Simulation summary

r2SCAN predicts that an aluminum–phosphorus defect pair (Al(Si)–P(Si)) in hafnon (HfSiO4) (q = 0, point group Cs) has a ⟨d(P–O)⟩ over 4 O neighbors of the defect P of 1.539 Å and a net spin magnetic moment of 0 μB.